First-principles data

Crystal  Symmetry  Method  Formation energy [eV/atom]
PbMg2I6  R3m  DFT-LDA  -1.39
Ta2YCs2O8  #123  DFT (PBE)  -2.49